DFT results

| crystal | space group | case | functional | remark | result |
|---|---|---|---|---|---|
| MgNi6Ga5 | Cmmm, #65 | neutral nickel vacancy (V_Ni), Ni-rich growth conditions, 4l position at fractional coordinates 0, 0.5, 0.27 | r²SCAN | - | energy of formation with atoms fixed at their unrelaxed positions 0.44 eV; total magnetic moment change ΔM 0.0 Bohr magnetons |
| baddeleyite-type HfO2 | - | lutetium-scandium pair (Lu_Hf–Sc_Hf) | PBE0 | the host may rearrange around Lu_Hf–Sc_Hf(+1); the host may rearrange around Sc_Hf(+1) | binding energy of the complex ((Lu_Hf–Sc_Hf)[+1] formed from Lu_Hf[0] + Sc_Hf[+1], > 0 is attractive) 0.90 eV |
| Ni3Rh3S8 | R-3m | dilute Mn solute | r²SCAN | it replaces Ni | enthalpy of dissolution per solute atom at saturation 0.04 eV; misfit volume ΔV 3.4 Å³ per solute atom; magnetic moment of the solute atom 3.3 Bohr magnetons |
| PdGeS3 | C2/m, #12 | aluminum on the germanium site (Al_Ge), at the allowed chemical potentials that minimize its formation energy | r2SCAN+rVV10 with HSE06 band edges | - | energy of defect formation with the Fermi level at the gap centre 0.60 eV |